Formula; Space group; Case; Method; Remark; Result
bare α-quartz SiO2(0001), dangling bonds closed as Si–O–Si bridges; -; etch step (*O)4Si + H2O(g) → (*O)3Si(OH) + *OH (H2O breaking the Si-O back bond), A_cell = 1.44 nm²; RPBE//r2SCAN+rVV10; "r2SCAN+rVV10 missed its lab check on barriers; a higher saddle may lie on the way; any barrier to the etchant's arrival is left out"; backward activation energy Ea,b 0.66 eV
Al2 Cu1; I4/mcm, tetragonal; Ca_Cu; r²SCAN; -; "atomic magnetic moment of calcium 0 Bohr magnetons; V_rel 27.9 Å³; shortest Ca-Cu interatomic distance 2.58 Å; shortest Ca-Al interatomic distance 2.73 Å"
alpha-Al2O3; R-3c, rhombohedral; Ge_Al-Ge_Al complex, charge -1, spin 1/2, about C1 symmetry, nucleus: O with 3 Al at 1.82 to 1.94 Å and 1 Ge at 2.04 Å, 2.04 Å from the atom with the most spin; r2SCAN on HSE06 geometries; this charge is never the stable one; "¹⁷O quadrupolar coupling constant CQ 2.15 MHz; net unpaired spin inside the atomic Voronoi polyhedron 0.157 electrons"
Si(111), with one OH on each top Si atom; -; ordered monolayer of the aminosilane C8H21NSi (O-H* + R-SiMe2(NMe2) → O-SiMe2R* + HNMe2, R = butyl), surface density 3.13 molecules per nm², 2 in each cell; BEEF-vdW on rev-vdW-DF2 geometries; "this kind of calculation missed its lab check; such changes were mostly too negative"; Φ_coated − Φ_uncoated (step in E_vac at zero band bending) -0.41 eV
InMe3 adsorbed on GaN(10-10), with one OH on each top Ga and one H on each top N; -; associative (non-dissociative) adsorption at 1.01 nm⁻²; r2SCAN+rVV10; at best metastable, as a reacted form is lower in r2SCAN+rVV10; "slab deformation energy 0.19 eV; E_def(adsorbate) 0.11 eV; interaction energy between the deformed adsorbate and the deformed surface -1.38 eV; adsorption energy contribution from nonlocal vdW correlation -0.38 eV"
the gas-phase dissociative ionization e⁻ + NbCl4(NHtBu) → NbCl3(NHtBu) + Cl⁺ + 2 e⁻; -; -; B2GP-PLYP-D3(BJ)//ωB97X-D3(BJ); not checked against measurements; thermochemical threshold Eth(0 K) 15.95 eV
W adatom on Mo(100); -; -; transition-state theory on r2SCAN+rVV10 with PBEsol's prefactor; "this method missed its lab check on barriers; the slab's magnetism may be an artefact; the prefactor is assumed, and may be tenfold off"; "adatom-surface atom exchange rate per path at 25 °C 1e-13 s⁻¹; adatom-surface atom exchange rate per path at 100 °C 1.3e-08 s⁻¹; adatom-surface atom exchange rate per path at 250 °C 0.0087 s⁻¹; adatom-surface atom exchange rate per path at 400 °C 15 s⁻¹"
(0001)-oriented hexagonal La2O3 with a hydroxylated surface carrying 10.0 OH sites per nm²; -; "Zr atom (in C6H17N2OZr; bonded to 2 N and O, and to 2 O of the surface) of the adsorbed product of the step O-Zr(NEtMe)3* + H2O → O-Zr(NEtMe)2(OH)* + HNEtMe (earlier: Zr(NEtMe)4 binds at O-H and loses NEtMe as HNEtMe), areal coverage of 0.83 per square nanometer"; r2SCAN ΔSCF on r2SCAN+rVV10 geometries; "not checked against measurements; one of several forms of this termination; the surface is metastable, as it has a lower form; the product may have lower forms; less sure for a transition metal in a compound"; initial-state part of the Zr 3d5/2 shift (relative to Zr bonded to 4 N in gaseous Zr(NEtMe)4) -0.17 eV
Ga on Ru's site in amorphous Ru50Ti50; -; mean over sites; PBEsol on r2SCAN geometries; "not checked against measurements; a learned potential made the glass"; ΔE_sub, reference: bulk Ga, bulk Ru -0.51 eV
W(110) with a 0.5 ML p(2×1) O overlayer in threefold hollow sites; -; reaction N2H4 → NHNH2* + H* (dissociative adsorption), in-plane supercell area 1.13 nm²; r2SCAN+rVV10; -; "net Bader charge of the reacting W atom at the saddle point 0.35 e; net Bader charge of the reacting O atom at the saddle point -1.19 e; net Bader charge of the reacting N atom at the saddle point -0.86 e; net Bader charge of the reacting H atom at the saddle point 0.58 e"
α-quartz GeO2; P3121; Cu on Ge's site; HSE; this charge state isn't settled; "Cu–O nearest-neighbour bond length for charge +4 1.89 Å; Cu dopant offset from the lattice site at q = +4 2.39 Å"
an O vacancy near the interface of Hf0.5Zr0.5O2/SiO2 on Si(001); -; 4.6 Å into the amorphous Hf0.5Zr0.5O2 from interface 2, the first interface of SiO2 with Hf0.5Zr0.5O2, at a site bonded to 2 Hf + 1 Zr; HSE; "one site in one model; a nearby site is lower; a lower state of another sort isn't counted; not converged with the cell's size; a lower structure may be missing; this method missed its lab check"; Hubbard U of the defect level, U_eff, with q = +1 as the middle charge state -0.01 eV